Task: estimate the r2SCAN result for the non-polar Pbcn phase of Hf₀.₅Zr₀.₅O₂ with 3.12% of the cations replaced by Ga and 3.12% by Ta (zero external stress, random alloy modelled by one Hf₁₅Zr₁₅GaTaO₆₄ SQS) (remark: not checked against measurements).
Answer: smallest of the three pseudocubic lattice parameters 4.930 Å, length of the middle pseudocubic axis 5.210 Å and pseudocubic long-axis length 5.716 Å

Task: estimate the PBEsol result for monoclinic (P21/c) HfO2 (clamped to the polar phase's (111) plane at +3% biaxial strain, in its own lowest orientation) (remark: not checked against measurements).
Answer: smallest of the three pseudocubic lattice parameters 4.951 Å, length of the middle pseudocubic axis 5.122 Å and pseudocubic long-axis length 5.323 Å

Task: estimate the r2SCAN+rVV10 result for In/Ta-codoped Hf₀.₅Zr₀.₅O₂ in the antipolar Pbca phase, 3.12 cation% In and 3.12 cation% Ta (zero external stress, random alloy modelled by one Hf₁₅Zr₁₅InTaO₆₄ SQS) (remark: not checked against measurements).
Answer: smallest of the three pseudocubic lattice parameters 5.010 Å, length of the middle pseudocubic axis 5.065 Å and pseudocubic long-axis length 5.236 Å

Q: What does PBEsol give for ZrO₂ in the monoclinic P21/c phase, La substituting on 6.25% of cation sites and F on 3.12% of anion sites (zero external stress, random alloy modelled by one Zr₃₀La₂O₆₂F₂ SQS) (remark: not checked against measurements)?
A: The smallest of the three pseudocubic lattice parameters is 5.177 Å, the length of the middle pseudocubic axis is 5.246 Å and the pseudocubic long-axis length is 5.326 Å.

Q: What does LDA give for tetragonal P42/nmc Hf₀.₅Zr₀.₅O₂ with Sn substituting 37.5% of the cations (zero external stress, random alloy modelled by one Sn₁₂Hf₁₀Zr₁₀O₆₄ SQS) (remark: not checked against measurements)?
A: The smallest of the three pseudocubic lattice parameters is 5.030 Å, the length of the middle pseudocubic axis is 5.031 Å and the pseudocubic long-axis length is 5.224 Å.

Q: What does PBEsol give for antipolar orthorhombic Pbca HfO₂ with a nickel cation fraction of 9.38% and a compensating oxygen-vacancy concentration of 4.69% of O sites (zero external stress, random alloy modelled by one Hf₂₉Ni₃O₆₁ SQS) (remark: not checked against measurements; a structure wasn't relaxed in its final electronic state; an electronic state is unsure)?
A: The smallest of the three pseudocubic lattice parameters is 4.995 Å, the length of the middle pseudocubic axis is 5.064 Å and the pseudocubic long-axis length is 5.169 Å.

Task: estimate the PBEsol result for tetragonal (P42/nmc) Hf0.5Zr0.5O2 with Sr on 3.12% of the cation sites and compensating vacancies on 1.56% of the O sites (clamped to the polar phase's (111) plane at +3% biaxial strain, in its own lowest orientation, one quasi-random Zr16Hf15SrO63 cell) (remark: not checked against measurements; the tetragonal cell is distorted, and is tetragonal only on average).
Answer: smallest of the three pseudocubic lattice parameters 5.116 Å, length of the middle pseudocubic axis 5.157 Å and pseudocubic long-axis length 5.224 Å

Q: What does r2SCAN give for Hf₀.₅Zr₀.₅O₂ with the monoclinic P21/c structure, Ga acceptors on 6.25% of the cation sublattice, O-site vacancies (1.56%) providing charge compensation (+3% biaxial strain relative to the polar phase's (001) plane, lowest-energy orientation for this phase, one Hf₁₅Zr₁₅Ga₂O₆₃ SQS cell) (remark: not checked against measurements)?
A: The smallest of the three pseudocubic lattice parameters is 5.102 Å, the length of the middle pseudocubic axis is 5.189 Å and the pseudocubic long-axis length is 5.422 Å.